DFT results

Calculations on La1 O8 Rh4 (C2/m) with r²SCAN yield a mean Bader charge (La) of 2.21 e, a mean Bader charge (Rh) of 1.41 e and a mean Bader charge (O) of -0.98 e.